Simulation summary

When an isolated sheet of ordered W0.5Mo0.5S1.5Se0.5 is calculated with HSE03, the calculated minimum direct energy gap is 1.971 eV.